First-principles data

Crystal & Space group & Case & Functional & Formation enthalpy [eV atom⁻¹] & observed \\
\hline
Ba$_{2}$Ir$_{3}$O$_{8}$ & R$\bar{3}$m & - & DFT (r2SCAN) & -1.54 & - \\
La$_{2}$PSi & Cmcm & - & hybrid DFT (HSE06) & -1.31 & - \\
Nb$_{2}$Ru$_{5}$Si$_{3}$ & Cmc2$_{1}$ & - & DFT (r2SCAN) & -0.59 & - \\
ilmenite NaNbO$_{3}$ & - & without spin polarization & r2SCAN+rVV10 & -2.77 & NaNbO3 (Pbcm): formation enthalpy = -1315.9 kJ/mol (298 K) \\
15R-SZn & - & - & hybrid DFT (HSE06) & -0.97 & SZn (sphalerite, F-43m): formation enthalpy = -202.9 kJ/mol (298 K) \\
Ag$_{4}$Ba$_{3}$Mg$_{4}$ & Immm & - & DFT (r2SCAN) & -0.20 & - \\
CrVO4-type InO$_{4}$P & Cmcm & - & HSEsol & -2.21 & - \\
F$_{8}$Ni$_{3}$Tl$_{2}$ & R$\bar{3}$m & - & r2SCAN+U & -2.16 & - \\
Se$_{2}$Ta$_{3}$Te$_{4}$ & C2/m & - & r2SCAN+rVV10 & -0.59 & - \\
Mg8Sn7GeAs16 & I-4 & - & HSEsol & -0.37 & - \\
SnZr$_{3}$ & I$\bar{4}$ & - & DFT (r2SCAN) & -0.38 & - \\
Ca$_{7}$RhSc$_{16}$Se$_{32}$ & C2/m & - & DFT (r2SCAN) & -1.96 & - \\
ZnIn2SnAs4 & I-42m & - & HSE06+D3 & -0.25 & - \\
Hf$_{3}$O$_{10}$Sr$_{4}$ & I4/mmm & - & DFT (r2SCAN) & -3.54 & - \\
Bi$_{3}$O$_{3}$S & R$\bar{3}$ & - & DFT (r2SCAN) & -0.93 & - \\
InSe$_{3}$Y & Cmc2$_{1}$ & - & rev-vdW-DF2 & -1.19 & - \\